Computed values

| crystal | symmetry | functional | D(E$_{F}$) [per eV per atom] |
|---|---|---|---|
| Ti$_{3}$PdZn$_{2}$ | P4mm | r²SCAN | 0.52 |
| BaMgIn | Pnma | r²SCAN | 0.97 |
| Ag$_{2}$AsTeS$_{4}$ | P1 | r2SCAN+rVV10 | 0.24 |
| Sr$_{2}$AuSn | P2$_{1}$/m | r²SCAN | 0.56 |
| Mg3Pd2Zn7 | R-3m | r²SCAN | 0.33 |
| CoPdGe$_{4}$ | R-3m | r²SCAN | 0.31 |
| Au4SnGe2 | C2/m | r²SCAN | 0.34 |
| Hf$_{5}$In$_{3}$P | P6$_{3}$/mcm | r²SCAN | 0.51 |